{"formula": "third intermediate (INT3) in the NH₃-assisted aqueous hydrolysis of the Si-N bond of Si(NH₂)(OH)₂-NHSiH₃, a silicon nitride cluster model", "case": "3 further explicit waters, etchant at 1 mol/L, associative path; at this point: adduct", "xc": "ωB97M-V/SMD//B3LYP-D4", "WBI(Si–N_leaving)": 0.44, "intrinsic atomic orbital (IAO) charge on the Si center [e]": 1.82, "IAO atomic charge on the departing N atom [e]": -0.94}
{"formula": "aluminium nitride", "case": "Al-site Mo, spin state with total moment 4 μB for defect charge -1 and 5 μB for defect charge -2", "xc": "HISS", "remark": "such values missed their lab check", "luminescence band width at 0 K for capture of a hole by the defect with charge -2 [eV]": 0.47}
{"formula": "monoclinic hafnium(IV) oxide", "case": "Hf-site Zr neighboring a Cu interstitial defect, charge 0, spin 1/2, about C1 symmetry, nucleus: O with 3 Hf at 2.12 to 2.22 Å and 1 Zr at 2.32 Å, 2.32 Å from the atom with the most spin", "xc": "hybrid DFT (HSE06)", "remark": "this charge is never the stable one", "¹⁷O HFC principal value A_ii (lowest in magnitude) [MHz]": -3.81, "intermediate-magnitude principal value of the ¹⁷O hyperfine tensor [MHz]": -4.20, "¹⁷O A-tensor eigenvalue of largest magnitude [MHz]": -24.6, "core contribution to the ¹⁷O Fermi contact term [MHz]": 4.92}
{"formula": "corundum-type gallium sesquioxide", "case": "Ni interstitial defect, 300 K, defect conc. 1E20/cm3, q = +2, 2 unpaired e⁻, relaxation-time approx., excl. free-carrier scattering", "xc": "PBEsol (partly with r²SCAN force constants) + T-matrix and Boltzmann transport", "remark": "the same calculation in r2SCAN missed its lab check on dopants that give free carriers; the defect's scattering is probably a little low; leaves out scattering by the defect's spin or reorientation", "frequency below which phonons carry 50% of the heat [THz]": 2.2, "phonon mean free path Λ corresponding to a normalized cumulative thermal conductivity of 50% [nm]": 58}
{"formula": "Ga-Zn-O in the amorphous phase (Ga:Zn at. ratio 5:1)", "case": "Ga atom (bonded to 4 O at 1.83 to 1.89 Å), no defects, quench #5", "xc": "HSE06 on r²SCAN geometries", "remark": "such values missed their lab check; a learned potential made the glass", "gallium-71 quadrupolar coupling C_Q [MHz]": 10.5}
{"formula": "Rh(cyclo[CCH₂CH₂CHCHCH₂CH₂CH])* on Rh(211) precovered by O (15.0 per nm²)", "case": "surface cell area 1.07 nm²", "xc": "r²SCAN+rVV10//rev-vdW-DF2", "remark": "the same calculation in rev-vdW-DF2 missed its lab check on clean surfaces; the surface itself rearranges; the search may have missed a lower arrangement of the layer; the slab's lower magnetic state isn't used", "formation energy referenced to solid Rh and gas-phase CH₄ and H₂ [eV]": 8.28}
{"formula": "zinc-blende Si₀.₅Ge₀.₅", "case": "Ge-site P neighboring Si-site Sb, an ordered alloy, charge +1, spin 1/2, about C3v symmetry, nucleus: Ge with 4 Si at 2.39 to 2.40 Å, 8.19 Å from the atom with the most spin, mean of 3 alike", "xc": "PBEsol on HSE06 geometries", "remark": "the isotropic part lacks core polarization", "⁷³Ge Fermi contact hyperfine interaction [MHz]": -13.7, "anisotropic ⁷³Ge hyperfine coupling constant b (A∥ = a + 2b) [MHz]": -0.48}
{"formula": "BH3 adsorbed on Ru(0001) precovered with 23.6 B per nm²", "case": "1.02 nm² cell", "xc": "r²SCAN+rVV10//rev-vdW-DF2", "remark": "the same calculation in rev-vdW-DF2 missed its lab check on clean surfaces; the surface itself rearranges; the layer rearranges into a lower form than its reference; the search may have missed a lower arrangement of the layer", "E_ads (negative if bound) [eV]": -2.05, "ΔE_ads relative to the clean surface (positive = weaker adsorption) [eV]": 1.29}
{"formula": "amorphous phase of In-Ga-Zn-O with 5:1:3 cation stoichiometry", "case": "O atom (bonded to 2 In and 1 Ga; 3.93 Å from the defect) at interstitial H (charge -1; as H on metal; nearest metals In at 1.8 Å, In at 2.0 Å, Zn at 2.5 Å, Zn at 2.7 Å and In at 2.9 Å)", "xc": "HSE06 on r²SCAN geometries", "remark": "such values missed their lab check; a learned potential made the glass; usually not the lowest form at this charge", "¹⁷O C_Q [MHz]": 4.15}
{"formula": "ordered Hf₀.₅Zr₀.₅O₂", "sg": "Pc", "case": "O-site C neighboring Zr-site La, ordered phase of the alloy, minimum-energy defect configuration at each q", "xc": "hybrid DFT (HSE06)", "remark": "not checked against measurements", "lowest principal elastic dipole moment at charge -1 and E_F = E_v (positive sign: defect expands the lattice) [eV]": 13.8, "middle principal elastic dipole moment at charge -1, Fermi level at VBM (sign convention: positive expands the crystal) [eV]": 19.3, "maximum principal elastic dipole, charge -1, E_F − E_VBM = 0 (positive for expansion) [eV]": 31.8}
{"formula": "Ga-Zn-O in the amorphous phase (Ga:Zn at. ratio 2:1)", "case": "O atom (bonded to 2 Ga and 1 Zn; 2.72 Å from the defect) at interstitial H (charge -1; as H on metal; nearest metals Ga at 1.5 Å, Ga at 2.5 Å, Ga at 2.8 Å, Ga at 3.0 Å and Ga at 3.1 Å)", "xc": "DFT (r2SCAN)", "remark": "such values missed their lab check; a learned potential made the glass; usually not the lowest form at this charge", "¹⁷O C_Q [MHz]": 6.55, "EFG asymmetry parameter η": 0.46}
{"formula": "cubic boron nitride", "sg": "F4̄3m", "case": "B-site Mg neighboring a N-site vacancy, global-minimum configuration found for each charge state", "xc": "hybrid DFT (HSE06)", "remark": "not checked against measurements", "E(+/0) - E_VBM [eV]": 0.99, "dε(+1/0)/dP, referenced to the VBM [meV/GPa]": -12, "pressure coefficient of E_C − ε(+1/0) [meV/GPa]": 15}
{"formula": "reactant complex (RC) for the ligand-exchange reaction GaH₂(CH₃) + BH₃ → GaH₃ + BH₂CH₃ in the gas phase", "case": "spin-zero state", "xc": "ωB97X-D3(BJ)", "interatomic distance R(Ga-C) for the bond cleaved during the reaction [Å]": 1.95, "Mayer bond order for the gallium–carbon bond that undergoes cleavage in the reaction": 1.09, "interatomic distance R(B-H) for the bond cleaved during the reaction [Å]": 1.29, "Mayer bond order for the boron–hydrogen bond that undergoes cleavage in the reaction": 0.53, "separation of the gallium and hydrogen atoms between which the reaction forms a bond [Å]": 1.79, "Mayer bond order of the Ga–H bond formed in the reaction": 0.42}
{"formula": "In-Ga-O in the amorphous phase (In:Ga at. ratio 2:1)", "case": "O atom (bonded to 2 In and 1 Ga; 3.21 Å from the defect) at an O vacancy (charge +2; the missing O was bonded to 1 In and 2 Ga; nearest metals Ga at 2.1 Å, In at 2.2 Å, Ga at 2.6 Å, Ga at 2.8 Å and In at 3.6 Å)", "xc": "DFT (r2SCAN)", "remark": "not checked against measurements; a learned potential made the glass; includes a lasting rearrangement of the glass; without the cell's charged background, about 0.2 eV higher per unit of positive charge; with the core hole its sign may differ", "initial-state contribution to the O 1s binding energy shift from the average over O atoms in the defect-free film [eV]": -0.56, "initial-state O 1s core-level shift (CLS) from the same atom's binding energy in the pristine structure [eV]": 0.00}
{"formula": "Ta2C", "sg": "P-3m1", "case": "Ge on C's site, rich limits set by the pure elements or spontaneous vacancies, ignoring other compounds", "xc": "optB86b-vdW on r²SCAN geometries", "remark": "not checked against measurements", "Ge impurity formation energy in the Ta-rich limit, referenced to bulk Ge [eV]": 2.92, "Ge impurity formation energy in the C-rich limit, referenced to bulk Ge [eV]": 4.91}
{"formula": "cubic ordered AlSb₀.₇₅As₀.₂₅", "sg": "P4̄3m", "case": "Al-site Mg, ordered compound, μ_i set to the pure elements", "xc": "rev-vdW-DF2 with HSE06 band edges", "remark": "not checked against measurements", "formation energy (E_F = E_g/2) [eV]": 0.20, "equilibrium charge state for a mid-gap Fermi level [e]": -1}